Computed values

Formula & Case & Theory & Remark & Result \\
\hline
near-interface oxygen vacancy in a-SiO$_2$/a-InGaZnO$_4$, structural model 2 & 2.9 Å into the amorphous SiO2 from interface 1, at a site bonded to 2 Si & HSE06 & one site in one model; the defect moves or rebonds away from this site & integrated spin density in charge state +1 1 μ_B; smallest Si-Si interatomic distance across the vacant site (charge state +1) 5.92 Å; largest atomic Hirshfeld spin population, on In, charge state +1 0.46 μ_B \\
O vacancy near the interface, SiO$_2$ on Si$_3$N$_4$ & 0.2 Å into the amorphous Si3N4 from interface 1, at a site bonded to 2 Si & HSE06 & one site in one model; the defect moves or rebonds away from this site & integrated spin density in charge state +1 1 μ_B; smallest Si-Si interatomic distance across the vacant site (charge state +1) 4.82 Å; largest atomic Hirshfeld spin population, on Si, charge state +1 0.63 μ_B \\
vacant O site near the interface of amorphous Al$_2$O$_3$ on bixbyite-phase In$_2$O$_3$(001) & 5.2 Å into the amorphous Al2O3 from interface 1, at a site bonded to 3 Al & HSE06 & one site in one model; the defect moves or rebonds away from this site & integrated spin density in charge state +1 1 μ_B; smallest Al-Al interatomic distance across the vacant site (charge state +1) 3.15 Å; largest atomic Hirshfeld spin population, on Al, charge state +1 0.40 μ_B \\
Si vacancy with added H near the interface of SiO2 on Si(001) (model 3) & 3.4 Å into the Si from interface 1 & HSE06 & one site in one model & integrated spin density in charge state -1 0.00 μ_B; d(H–Si), shortest bond of the H atom, q = -1 1.493 Å; IAO partial charge on H (charge state -1) -0.10 e \\
interstitial-type H defect near the boundary of non-crystalline Al$_2$O$_3$ on non-crystalline InGaZnO$_4$ & 5.2 Å into the amorphous Al2O3 from interface 2, bonded to 1 O at charge +1, bonded to 1 Al at charge -1 & HSE06 & one site in one model & integrated spin density in charge state 0 1 μ_B; IAO partial charge on H (charge state 0) 0.09 e; largest atomic Hirshfeld spin population, on H, charge state 0 0.52 μ_B \\
a Si vacancy near the interface of SiO2 on 4H-SiC(11-20) & 2.2 Å into the 4H-SiC from interface 2, at a site bonded to 4 C & HSE06 & one site in one model; the defect moves or rebonds away from this site & integrated spin density in charge state +2 0.00 μ_B; smallest C-C interatomic distance across the vacant site (charge state +2) 1.51 Å \\
Ge dangling bond bonded to two Si atoms and one Ge atom near the interface between SiO$_2$ and fully relaxed Si$_{0.5}$Ge$_{0.5}$(001) & 1.4 Å into the Si0.5Ge0.5 from interface 1 & HSE06 & one site in one model & integrated spin density in charge state 0 1 μ_B; d(Ge–Si), shortest bond of the Ge atom, q = 0 2.366 Å; IAO partial charge on Ge (charge state 0) -0.04 e; largest atomic Hirshfeld spin population, on Ge, charge state 0 0.52 μ_B \\
near-interface oxygen vacancy in a-HfO$_2$/a-InGaZn$_4$O$_7$ & 0.6 Å into the amorphous InGaZn4O7 from interface 1, at a site bonded to 1 Ga + 1 Hf + 1 Zn & HSE06 & one site in one model & integrated spin density in charge state 0 0.00 μ_B; minimum cross-vacancy Ga-Zn distance, q = 0 3.11 Å \\
substitutional W on the Mo site in freestanding 2H-MoSe$_2$ monolayer & - & HSE06 & such sites, shapes and spins missed their lab check & total spin magnetization for charge state 0 0.0 μ_B; shortest W–Se interatomic distance at charge 0 2.52 Å; net atomic charge of W from Bader analysis, charge state 0 1.20 e \\
complex of substitutional Sn_B and a neighboring H adatom in an isolated h-BN monolayer & - & HSE06 & such sites, shapes and spins missed their lab check & total spin magnetization for charge state +1 1 μ_B; shortest Sn–N interatomic distance at charge +1 2.09 Å; net atomic charge of Sn from Bader analysis, charge state +1 1.28 e; shortest H–N interatomic distance at charge +1 1.01 Å; net atomic charge of H from Bader analysis, charge state +1 0.43 e; total spin magnetization for charge state 0 0.0 μ_B \\
H-decorated O vacancy near the interface of amorphous Al$_2$O$_3$ on amorphous InGaZn$_4$O$_7$ & 0.1 Å into the amorphous Al2O3 from interface 1 & HSE06 & one site in one model; the passivant doesn't stay bonded at the defect; its depth differs with its charge & integrated spin density in charge state +2 1 μ_B; d(H–O), shortest bond of the H atom, q = +2 0.980 Å; IAO partial charge on H (charge state +2) 0.31 e; largest atomic Hirshfeld spin population, on Zn, charge state +2 0.28 μ_B \\
one O2 molecule on free-standing graphene with a six-atom hole (one ring) whose 6 rim atoms are replaced by N & at the transition state for passing through & RPBE-D3(0) on r2SCAN+rVV10 geometries & - & total magnetization 2 μ_B \\
one S atom on defective freestanding ML h-BN (single V_N) & the relaxed defect's two sides differ, and one is called the upper, where it lands from above & RPBE-D3(0) on r2SCAN+rVV10 geometries & - & total magnetization 1 μ_B \\
an N dangling bond (backed by two Si) with added H near the interface of Si3N4 on Si(001) & 1.4 Å into the amorphous Si3N4 from interface 2 & HSE06 & one site in one model & integrated spin density in charge state 0 0.00 μ_B \\
substitutional O on the S site in freestanding 2H-MoS$_2$ monolayer & - & HSE06 & such sites, shapes and spins missed their lab check & total spin magnetization for charge state 0 0.0 μ_B; shortest O–Mo interatomic distance at charge 0 2.04 Å; net atomic charge of O from Bader analysis, charge state 0 -1.08 e \\
an extra Ru atom in silicon-rich hydrogenated amorphous silicon nitride (SiN:H) with 13% H & charge +2, mean over cells' lowest sites & r2SCAN & the glass is a bond-switching model & total magnetisation 0 μ_B \\